Formula & System & Theory & Remark & E$_{B}$(Hf 4f7/2) (adsorbate-free surface E$_{vac}$ = 0, calibrated to one experimental line) [eV] \\
\hline
hydroxylated monoclinic HfO2(-111), with 2.3 terminal OH and 2.3 bridging OH per nm² & surface Hf atom (bonded to 6 O, and to N of the adsorbate; 1.5 Å below the adsorbate-free surface's top heavy atom; one of 2 alike) beside the adsorbed product of the step O-H* + W(NtBu)2(NMe2)2 → O-W(NtBu)2(NMe2)* + HNMe2, coverage 0.76 per nm² & r²SCAN ΔSCF on r²SCAN+rVV10 geometries & its lab check passed, but had no case like this; its calibration, in a metal, may not carry over; the product may have lower forms; less sure for a transition metal in a compound & 21.33 \\